DFT results

1. GeCSe₄ (space group Cc, no. 9), sheared by +3.38% between the [100] and [010] axes: PBE E_strained − E_unstrained 1.353 meV per atom, shear stress 0.463 GPa
2. Li2FeNiO4 (space group I-4m2), +1.6% biaxial strain in the (110) plane: SevenNet-0 (machine-learned potential) E_strained − E_unstrained 2.301 meV per atom, direction-averaged in-plane stress σip (positive for tension) 2.525 GPa
3. SnPtS₂Se₂ (space group Pm, no. 6), +2.4% strain along the [010] axis, no transverse cell relaxation: MACE-MPA-0+D3(BJ) (machine-learned potential) E_strained − E_unstrained 5.325 meV per atom, uniaxial stress (tension positive) 3.180 GPa
4. α-Si3N4 (space group P31c), -1.6% uniaxial strain along [11-20]: GFN1-xTB (tight binding) E_strained − E_unstrained 2.218 meV per atom, uniaxial stress (tension positive) -3.863 GPa
5. TaNbCo₄ (space group R3̄m, no. 166), +3% biaxial strain parallel to (0001): MACE-MPA-0 (machine-learned potential) E_strained − E_unstrained 22.62 meV per atom, direction-averaged in-plane stress σip (positive for tension) 9.214 GPa
6. zinc-blende ZnS (space group F-43m), -2% uniaxial strain along [111]: Stillinger-Weber (force field) E_strained − E_unstrained 1.723 meV per atom, uniaxial stress (tension positive) -1.443 GPa
7. Ta3W2C5 (space group R-3m), +1.5% biaxial strain in the (0001) plane: r²SCAN E_strained − E_unstrained 9.587 meV per atom, direction-averaged in-plane stress σip (positive for tension) 9.399 GPa
8. CdZnSSe (space group P3m1), -1% biaxial strain in the (0001) plane: LDA E_strained − E_unstrained 1.874 meV per atom, direction-averaged in-plane stress σip (positive for tension) -1.223 GPa